Computed values

According to r2SCAN+rVV10, the (0001) face of WAs2Te2 (R3m) has a surface formation energy of 0.17 J m⁻². According to r2SCAN+U, with HSE06's ε∞, TiMnSiO5 (C2/c) has a top of the phonon spectrum at Γ with the LO–TO correction applied of 1030 1/cm. At the r2SCAN level, the (10-17) surface of Ga2Al3 (R-3m) shows a surface formation energy of 0.70 J m⁻². According to r2SCAN, ordered Ta0.5Nb0.5Ni4 (P4/m) has an atomic volume of 11.7 Å^3/atom. According to r2SCAN, calcium copper tin nitride (Ca6CuSn2N) (Fm-3m) has an atomic volume of 26.5 Å^3/atom. According to r2SCAN, the (118) surface of Pb3Th5O4 (P4/mmm) has a surface formation energy of 1.02 J m⁻². At the r2SCAN level, yttrium silicide (Y5Si3) (P6_3/mcm) shows a density ρ of 4.43 g/cc, an energy relative to the most stable decomposition products of -54 meV per atom, a cohesive energy of 5.11 eV atom⁻¹ and a density of states at the Fermi level of 0.51 per eV per atom. Experiment gives it a density of 4.514 g/cm³ (X-ray). According to HSE06+D3, thallium silver niobium selenide (TlAg2NbSe4) (I-42m) has an E_form of -0.38 eV atom⁻¹. At the r2SCAN level, the (110) face of α-zirconium monosilicide shows a surface formation energy of 1.84 J m⁻². According to r2SCAN, Sc3Pt8Ga19 intermetallic (P6_3/mmc) has a magnetization M of 0.00 μ_B/atom. At the r2SCAN+rVV10 level, Ge5Se2 (Cmmm) shows a density ρ of 4.79 g/cc, an energy relative to the most stable decomposition products of 129 meV per atom, a cohesive energy of 3.68 eV atom⁻¹ and a density of states at the Fermi level of 0.07 per eV per atom. According to r2SCAN, copper indium oxide (CuIn8O8) (Fm-3m) has an E_form of -1.39 eV atom⁻¹. At the r2SCAN level, Zr6CoSn2 intermetallic (P-62m) shows a magnetization M of 0.00 μ_B/atom. At the r2SCAN level, Mo4GaSe4S4 (F-43m) (remark: the magnetic order is undecided) shows a largest atom-resolved magnetic moment of 0.18 μ_B, a saturation magnetisation μ_0M_s of 0.05 T and a ferromagnetic stabilization energy relative to the lowest competing magnetic order of 0.0 meV per magnetic atom. According to r2SCAN, Cd4MgGe2Te4Se3 (P3m1) has a density ρ of 5.42 g/cc and an energy relative to the most stable decomposition products of 47 meV per atom. According to a learned potential, harmonic, on a structure that the potential relaxed and DFT didn't, face-centered cubic gold has a lowest phonon frequency at cell-doubling wavevectors from a machine-learning potential (negative if imaginary) of 64 1/cm, an imaginary soft-mode frequency from an ML potential (most negative value, 0 if none) of 0 1/cm, a MLIP maximum phonon frequency of 159 1/cm, an average vibrational frequency calculated with a machine-learned force field of 96 1/cm, an upper-to-lower edge frequency ratio of the lowest phonon band gap (machine-learning potential, 1 if no gap) of 1 and a zero-point energy from a machine-learned potential of 17.8 meV per atom. At the HSE06 level, Sn2PbPo2Te (I4/mmm) shows a calculated minimum direct energy gap of 0.08 eV. According to r2SCAN, from the optical spectrum, bismuth indium oxide (Bi2InO6) (P4_2/mnm) has a conduction-electron plasma energy of 2.56 eV. According to r2SCAN+U, CuMoO4 (C2/m) has a density ρ of 4.57 g/cc and an energy relative to the most stable decomposition products of 26 meV per atom. At the r2SCAN level, aluminum rhodium oxide (AlRhO3) (R3m) shows a fraction of the positive contribution to thermal expansion canceled by modes with negative Grüneisen parameters at 300 K (r2SCAN) of 0.00 % and a mean linear thermal expansion coefficient at 300 K within the full quasi-harmonic approximation (r2SCAN) of 4.8 10⁻⁶/K. According to MPB, on r2SCAN with the gap of HSE06, Lu4TiSn3O14 (R-3m) has a shortest anomalous-dispersion wavelength λ_min of a waveguide of 588 nm. At the Ziman's formula (on r2SCAN's electron-phonon coupling, with PBEsol's spin-orbit correction) level, hexagonal hafnium diboride (spin-orbit: if heavy) shows a temperature coefficient of the phonon-limited resistivity at 300 K (r2SCAN, with any spin-orbit correction) of 0.500 % per K. At the r2SCAN level, oP10-chromium tetraboride shows a r2SCAN square-wire resistivity ρ (w = 8 nm, T = 300 K, any SOC correction included) of 39.6 micro-ohm cm, a Drude relaxation time at 300 K (r2SCAN, with any spin-orbit correction) of 65.4 fs, an electron-phonon resistivity at 77 K in the Ziman approximation of 0.42 micro-ohm cm, a Drude plasma energy at the r2SCAN level, with any correction for the spin-orbit interaction of 2.17 eV, a temperature coefficient of the phonon-limited resistivity at 300 K (r2SCAN, with any spin-orbit correction) of 0.583 % per K and a r2SCAN electrical resistivity anisotropy ratio (max/min, including any SOC correction) of 4.53. According to r2SCAN, the (0001) surface of Sc7B10S2 (P-6m2) has a surface formation energy of 1.63 J m⁻².